Calculated properties

| formula | case | functional | remark | local band energy relative to E_F in cation plane 7, with the defect minus without [eV] | local band energy relative to E_F in cation plane 8, with the defect minus without [eV] |
|---|---|---|---|---|---|
| a shorted capacitor of wurtzite AlN (0001) between MoSi2(110) electrodes | 8 cation planes thick, tetragonal MoSi2 strained to fit the film, abrupt single-domain model, polarized from bottom to top, with one N vacancy in the outermost layer at the bottom interface, one per 75 Å², neutral cell, planes counted from the interface that the polarization points away from | r2SCAN+rVV10 | not checked against measurements; an electrode reconstructed | -0.03 | 0.00 |